Computed values

According to HSE06@PBE, SrC2N2S2 (space group C2/c, monoclinic) (biaxial ε∥ = -3%, (001) plane) has a calculated bandgap of 4.97 eV. According to HSE06, RbNa5S6 (space group Amm2, orthorhombic) has a calculated bandgap of 1.91 eV. According to HSE06, ZrWSe2Te2 (space group P3m1, trigonal) has a calculated bandgap of 0.00 eV. According to LDA, Ti3CoPd2Ge3 (space group Amm2, orthorhombic) (+1% uniaxial deformation along [100]) has a calculated bandgap of 0.00 eV.